Simulation summary

## triclinic Cl8 Hf1 Ti1 (space group P-1)
PBE+D3(BJ) results
volume: 26 Å³/atom

## TlBiCl4 (space group Cmmm), (010) surface, 20.2 Å film
GGA-PBEsol results
mean nearest-neighbour (NN) spacing: 2.767 Å
extent of the slab's atomic coordinates along the surface normal: 19.15 Å
smallest interatomic separation: 2.659 Å

## rhombohedral Al1 Be2 Ga1 Ir4 (space group R-3m), neutral iridium-site vacancy (next to 1 Al, 4 Be and 3 Ga), simulation box of 32 atoms
r²SCAN results
average outward breathing displacement of the defect's nearest neighbours: -0.026 Å
maximum atomic displacement in the host lattice: 0.135 Å

## monoclinic hafnium(IV) telluride (space group C2/m)
LDA results
density of states within about 0.4 eV of the Fermi energy: 0.285 states/eV per atom

## HfZrO4 (space group Pmma), neutral Li interstitial, 24-atom cell
HSE03 results
calculated largest spacing between adjacent energy levels near the Fermi level: 5.433 eV
calculated occupied-unoccupied gap: 0.000 eV

## cubic Na1 Th3 (space group Pm-3m)
GGA-PBEsol results
volume: 30 Å³/atom

## SrMgO4 (space group P21/c)
r²SCAN results
volume: 12 Å³/atom

## tetragonal As2 Ba1 Mn1 Nb1 (space group I-4m2), (100) surface plane, 8.0 Å slab
GGA-PBEsol results
specific surface energy: 1.2 J/m^2

## Al4SbAs3 (space group P-43m), neutral Al-on-As antisite, 32-atom cell, from the pure elements
MACE-MPA-0+D3(BJ) (machine-learned potential) results
energy of formation: 2.5 eV

## orthorhombic BaCl2 (space group Pnma), (010) surface, 4.7 Å film
r²SCAN results
ionization potential: 8.2 eV

## RuNiAgAl2 (space group I4mm), Pd substituting for Ru, 1 in 5
PET-OMAD-S (machine-learned potential) results
ΔE_sub: -1.2 eV

## orthorhombic Al2 In1 O6 Y1 (space group Imm2)
GGA-PBE results
conduction-band effective mass: 0.37 m_0

## monoclinic Co2 Fe3 Pt1 (space group P2/m), (100) surface plane, 19.0 Å slab
GGA-PBE results
vacuum work function: 4.9 eV

## orthorhombic Al1 Cd1 In1 O4 (space group Imma), neutral aluminum self-interstitial, 28-atom cell, chemical potentials of the pure elements
PET-OMat-S+D3(BJ) (machine-learned potential) results
energy of formation: 0.8 eV

## cubic lanthanum hexaboride (space group Pm-3m)
GGA-PBEsol results
unit-cell parameter a: 4.129 Å
ρ: 4.807 g/cc
mean nearest-neighbour (NN) spacing: 1.846 Å
smallest interatomic separation: 1.648 Å
experiment: a = 4.156 Å (cubic hexaboride), density 4.712 g/cm³ (simple cubic, CsCl-type)

## monoclinic Ga1 In1 Sb2 (space group Cm), (010) surface plane, 14.1 Å slab
GGA-PBEsol results
density of states within about 0.2 eV of the Fermi energy: 0.415 states/eV per atom

## rock-salt yttrium mononitride (space group Fm-3m), neutral yttrium-site vacancy, simulation box of 32 atoms
LDA results
remark: doubtful
total spin moment ms of the cell: 0.902 μB

## rhombohedral C1 Sn1 Te1 Zn1 (space group R3m), neutral tellurium antisite on the zinc site, simulation box of 28 atoms
GGA-PBEsol results
maximum atomic displacement in the host lattice: 0.805 Å

## tetragonal Ge1 Hf1 O8 Si1 Zr1 (space group I-4m2)
GGA-PBEsol results
conduction-band effective mass: 0.74 m_0

## CaSi2, (11-20) film, about 8 Å thick, with Mg for the outermost Ca
r²SCAN results
density of states within about 0.2 eV of the Fermi energy: 0.289 states/eV per atom

## Ba2Si (space group Fm-3m), (111) surface, 9.3 Å film
HSE results
electron affinity: 1.7 eV

## monoclinic C5 Ge1 Si4 Sn2 (space group Cm)
GGA-PBE results
remark: doubtful: it includes the strain energy of another functional's geometry
formation energy per atom: 0.4 eV/atom

## monoclinic Ge2 S1 Se3 Sn2 (space group Pm), ultrathin sheet, 1 ML
rev-vdW-DF2 results
conduction-band effective mass: 0.21 m_0

## rhombohedral Ge1 Si1 (space group R-3m), germanium-site antimony, substituted fraction x = 1/14
r²SCAN results
unit-cell parameter a: 3.944 Å
unit-cell parameter c: 19.34 Å
average of the 4 shortest interatomic distances from the doping site: 2.601 Å
ΔV_atom/V_atom: 1.536 %